Ag2ZnSiSe4 [I-4], +1% uniaxial strain along [100] / DFT-PBE / lattice constant c 10.98 Å / density 5.206 g/cm³ / mean distance to the nearest neighbour 2.431 Å / shortest distance from Ag to its first shell of neighbours 2.653 Å / longest distance from Ag to its first shell of neighbours 2.703 Å / mean transverse strain -0.404 %
SnSi5C2Ge4 [Pm] / optB88-vdW (remark: doubtful) / density of states within about 0.4 eV of the Fermi level 0.224 states/eV per atom
HfTi$_{6}$C$_{7}$ (hafnium titanium carbide) [R$\bar{3}$m] / GFN1-xTB (tight binding) / bulk modulus 250 GPa
Sc$_{3}$GaAl$_{2}$N$_{6}$ (scandium gallium aluminum nitride) [Amm2], biaxial ε$_{∥}$ = +1.2%, (100) plane / DFT-r2SCAN / computed band gap 1.99 eV